At the r2SCAN meta-GGA level, a Ga atom (bonded to 4 O; 3.26 Å from the defect) at interstitial H (charge -1; as H on metal; nearest metals Zn at 1.7 Å, In at 2.1 Å, Zn at 2.9 Å, In at 2.9 Å and Ga at 3.3 Å) in low-density a-InGaZnO4 (ρ = 4.75 g/cm³) (remark: such values missed their lab check; a learned potential made the glass; usually not the lowest form at this charge) shows a nuclear quadrupole coupling constant C_Q of ⁷¹Ga of -8.0 MHz and an asymmetry η_Q of the quadrupole coupling tensor of 0.64.